Sn2PSe in R-3m, #166 by r2SCAN, from the optical spectrum → intraband plasma energy ħω_p 5.93 eV